Computed values

optB88-vdW//rev-vdW-DF2 predicts that Rh(CH$_2$CHCH$_2$)* → Rh(CH$_2$CHCH)* + H* on Rh(100) (remark: the same calculation in rev-vdW-DF2 missed its lab check) has an activation barrier relative to the adsorbed reactant of 0.42 eV.